Simulation summary

With HSE, we obtain for the (100) surface of W2Al5 [P4/mbm] (4.6 Å film) (remark: doubtful: it includes the strain energy of another functional's geometry) a surface energy σ of 2.13 J/m².